- monoclinic HfO2 (space group P21/c), interstitial Rh, net spin 0 μB at charge +1 and 1 μB at charge 0: DD-r²SCAN (remark: one charge is never the lowest (negative U); the host also self-traps holes; such values missed their lab check) Eem^vert (h⁺ capture, initial q = 0) 3.17 eV, vertical photoionisation energy for hole release from charge state +1 6.39 eV